Calculated properties

Ni5Al (space group P-62m, #189) was studied in r²SCAN, where its magnetic moment equals 0.34 μ_B/atom.

The (100) surface of PdNi4 (space group C2/m) (10.8 Å film) was studied in rMS-RPBEl, where its magnetic moment equals 0.68 μ_B/atom.

CuNb2O6 (space group P-1) was studied in PBEsol+U (remark: not the ground state), where its magnetic moment equals 0.11 μ_B/atom.

A (010) film of CaNiAl (about 8 Å thick (on the ordered crystal's own axes), with Co for the outermost Ni) was studied in PBEsol, where its magnetic moment equals 0.11 μ_B/atom.

Within PBEsol, Mn3FeAl2B4 (space group Cm, #8) is found to have a magnetic moment of 0.27 μ_B/atom.

Within HISS, Sr2Mn2SnO8(110) surface (space group C2/m, #12) (10.4 Å slab) is found to have a magnetic moment of 0.46 μ_B/atom.

Mn2PtAl3 (space group P4/mmm, #123) was studied in HSE06, where its magnetic moment equals 1.07 μ_B/atom.

A slab cut parallel to the (110) plane of FePd2Zn (approx. thickness 8 Å, Ag instead of the outermost Zn) was studied in vdW-DF-cx, where its magnetic moment equals 0.86 μ_B/atom.

KMnTe2(100) surface (space group I-4m2, #119) (8.5 Å slab) was studied in r²SCAN, where its magnetic moment equals 1.03 μ_B/atom.

Within r²SCAN+rVV10, TlFeBr3(001) surface (space group Pnma, #62) (7.5 Å slab) is found to have a magnetic moment of 0.80 μ_B/atom.

A slab cut parallel to the (101) plane of MoCr8 (thickness ≈ 8 Å, indexed as {310} in the underlying cubic cell, Fe substituted for the outermost Cr) was studied in PBEsol, where its magnetic moment equals 0.45 μ_B/atom.

Within PBEsol, PdPt2Ni5 (space group Cmmm, #65) is found to have a magnetic moment of 0.53 μ_B/atom.

A (10-10) film of Ti2NiAl3 (about 9 Å thick (on the ordered crystal's own axes)) was studied in PBEsol, where its magnetic moment equals 0.18 μ_B/atom.

The (110) surface of V2Fe3Al (space group P4/mmm) (8.0 Å film) was studied in r²SCAN (remark: doubtful), where its magnetic moment equals 0.49 μ_B/atom.

ZrTi2Fe3(110) surface (space group P4/mmm, #123) (8.4 Å slab) was studied in PBEsol, where its magnetic moment equals 0.19 μ_B/atom.

Within HSE06, nickel trifluoride(11-20) surface (space group R-3, #148) (12.0 Å slab) is found to have a magnetic moment of 0.25 μ_B/atom.

Within HSE06, LaRuSbO6(11-20) surface (space group P312, #149) (5.3 Å slab) is found to have a magnetic moment of 0.22 μ_B/atom.

The (11-20) surface of NiAgCu2 (space group R-3m) (5.2 Å film) was studied in HSE06, where its magnetic moment equals 0.23 μ_B/atom.

Fe3CoNi(11-20) surface (space group R3m, #160) (3.7 Å slab) was studied in PBEsol (remark: not the ground state), where its magnetic moment equals 2.14 μ_B/atom.

CoCr2Te4(110) surface (space group C2/m, #12) (11.2 Å slab) was studied in PBEsol, where its magnetic moment equals 0.88 μ_B/atom.

Within BEEF-vdW, Fe4Co (space group Fmmm, #69) is found to have a magnetic moment of 2.35 μ_B/atom.

Within PBEsol, TiTaFeCo(110) surface (space group F-43m, #216) (6.3 Å slab) is found to have a magnetic moment of 0.04 μ_B/atom.

Ni2Cu4Al(11-20) surface (space group R3m, #160) (3.8 Å slab) was studied in r²SCAN, where its magnetic moment equals 0.19 μ_B/atom.

Tl2MnSnCl6 (space group R-3, #148) was studied in LDA (remark: not the ground state), where its magnetic moment equals 0.50 μ_B/atom.

The (001) surface of VAlF5 (space group Immm) (11.3 Å film) was studied in HSE06, where its magnetic moment equals 0.43 μ_B/atom.

A slab cut parallel to the (110) plane of Zr4N (approx. thickness 11 Å, Ti instead of the outermost Zr) was studied in HSEsol, where its magnetic moment equals 0.34 μ_B/atom.

Within PBEsol, KCrSeTe(11-20) surface (space group R3m, #160) (3.9 Å slab) is found to have a magnetic moment of 0.75 μ_B/atom.

VPt7(100) surface (space group I4/mmm, #139) (9.7 Å slab) was studied in LDA, where its magnetic moment equals 0.07 μ_B/atom.

Within LDA, a slab cut parallel to the (110) plane of Rb2MnCu2Te4 (slab thickness of about 8 Å, indexed in the ordered cell, Te atoms nearest the surface replaced with S) is found to have a magnetic moment of 0.33 μ_B/atom.

Co2PdNi4 (space group R-3m, #166) was studied in LDA, where its magnetic moment equals 0.88 μ_B/atom.

FeCoSi(10-10) surface (space group P-62m, #189) (10.1 Å slab) was studied in PBEsol, where its magnetic moment equals 0.94 μ_B/atom.

fcc cobalt(111) surface (6.0 Å slab) was studied in PBEsol, where its magnetic moment equals 1.65 μ_B/atom.